Computed values

Q: What does RPBE give for Ru_Al at the Al3Sc(111)//Ti(0001) CSL interface (A = 0.87 nm² per solute, coincidence lattice of 1:4 surface meshes, azimuthal rotation 0°, Ti strained by -1.6% and -1.6%) (remark: not checked against measurements; an idealized interface, with no sites tried inside the Ti)?
A: The solute segregation energy to the energetically preferred site from a substitutional site in bulk Al3Sc (negative if bound) is 0.24 eV.